Calculated properties

At the r²SCAN ΔSCF on r²SCAN+rVV10 geometries level, a surface W atom (bonded to 10 W, and to Zn of the adsorbate; level with the adsorbate-free surface's top heavy atom; one of 3 alike) beside intact adsorbed ZnEt2 on clean W(110) surface (coverage 0.88 per nm²) (remark: its lab check passed, but had no case like this; at best metastable, as a reacted form is lower) shows a BE(W 4f7/2) relative to the Fermi edge with single-line experimental calibration of 31.16 eV, a ΔBE(W 4f7/2) vs. the substrate peak of -0.23 eV, an initial-state component of the W 4f7/2 binding energy shift with respect to the substrate line of -0.14 eV and a screening component of the substrate-referenced tungsten 4f7/2 binding-energy shift of -0.09 eV.